At the HSE06 level, Ni$_{3}$Cu$_{5}$In$_{4}$(10$\bar{1}$0) surface (P$\bar{3}$m1) (thickness t = 7.4 Å) shows a work function of 4.35 eV.
According to PBEsol, CaTi$_{2}$Ga$_{4}$(100) surface (I4/mmm) (thickness t = 3.4 Å) has a work function of 4.49 eV.